First-principles data

1. TaMoC2 [P4/mmm]: MACE-MPA-0 (machine-learned potential) C44 147.8 GPa
2. Al2PAs [R3m]: PET-OMat-S (machine-learned potential) C44 37.73 GPa, VRH Poisson's ratio 0.258, empirically predicted hardness HV 6.437 GPa, polycrystalline longitudinal sound velocity 6.603 km/s, transverse sound velocity vt of the polycrystalline aggregate 3.773 km/s, Debye temperature from elastic constants 444.4 K
3. Ga2AlNAs2 [P3m1]: MACE-MPA-0 (machine-learned potential) C44 33.91 GPa, VRH Poisson's ratio 0.323, empirically predicted hardness HV 5.007 GPa, polycrystalline longitudinal sound velocity 5.107 km/s, transverse sound velocity vt of the polycrystalline aggregate 2.610 km/s, Debye temperature from elastic constants 327.5 K
4. ordered W0.25Mo0.75N [P-6m2]: PET-OMat-S (machine-learned potential) C44 211.2 GPa
5. Y2Ga3Al2N7 [R3m]: PET-OMAD-S+D3(BJ) (machine-learned potential) C44 97.85 GPa, VRH Poisson's ratio 0.268, polycrystalline longitudinal sound velocity 7.627 km/s, transverse sound velocity vt of the polycrystalline aggregate 4.293 km/s, Debye temperature from elastic constants 655.0 K
6. ordered GeS0.4Se0.6 [R-3m]: PET-OMat-S (machine-learned potential) C44 50.59 GPa
7. ordered Mg0.5Zn0.5O [P3m1]: rigid-ion Morse (force field) C44 40.75 GPa, VRH Poisson's ratio 0.382, polycrystalline longitudinal sound velocity 6.484 km/s, transverse sound velocity vt of the polycrystalline aggregate 2.838 km/s, Debye temperature from elastic constants 418.6 K
8. YScN2 [P4/mmm]: WC (remark: doubtful) C44 140.2 GPa, VRH Poisson's ratio 0.196, polycrystalline longitudinal sound velocity 8.389 km/s, transverse sound velocity vt of the polycrystalline aggregate 5.161 km/s, Debye temperature from elastic constants 722.6 K
9. face-centered cubic gold: rSCAN C44 30.51 GPa; vs experimental value: C44 42 GPa (fcc, 298 K)
10. MgCuSn [F-43m]: PBE C44 36.28 GPa, VRH Poisson's ratio 0.269, polycrystalline longitudinal sound velocity 4.420 km/s, transverse sound velocity vt of the polycrystalline aggregate 2.486 km/s, Debye temperature from elastic constants 301.8 K
11. ordered Sc0.5In0.5N [P3m1]: PET-MAD-S 1.6 (machine-learned potential) C44 100.6 GPa, VRH Poisson's ratio 0.244, polycrystalline longitudinal sound velocity 7.388 km/s, transverse sound velocity vt of the polycrystalline aggregate 4.299 km/s, Debye temperature from elastic constants 622.0 K
12. PbCdSiTe4 [R3m]: SevenNet-l3i5 (machine-learned potential) C44 7.34 GPa, VRH Poisson's ratio 0.369, polycrystalline longitudinal sound velocity 2.725 km/s, transverse sound velocity vt of the polycrystalline aggregate 1.240 km/s, Debye temperature from elastic constants 133.2 K
13. ZrVN2 [P4/mmm]: SevenNet-0 (machine-learned potential) C44 44.24 GPa, VRH Poisson's ratio 0.392, polycrystalline longitudinal sound velocity 7.851 km/s, transverse sound velocity vt of the polycrystalline aggregate 3.307 km/s, Debye temperature from elastic constants 503.5 K
14. MnFePt6 [P4/mmm]: PET-OMat-S (machine-learned potential) C44 101.9 GPa, VRH Poisson's ratio 0.324, polycrystalline longitudinal sound velocity 4.099 km/s, transverse sound velocity vt of the polycrystalline aggregate 2.092 km/s, Debye temperature from elastic constants 282.9 K
15. ZrSe2 (zirconium(IV) selenide) [P-3m1]: PBE+D3(BJ) C44 15.39 GPa
16. AlIn3AsSb3 [R3m]: PBEsol C44 18.17 GPa, VRH Poisson's ratio 0.294, empirically predicted hardness HV 3.379 GPa, polycrystalline longitudinal sound velocity 3.784 km/s, transverse sound velocity vt of the polycrystalline aggregate 2.044 km/s, Debye temperature from elastic constants 215.2 K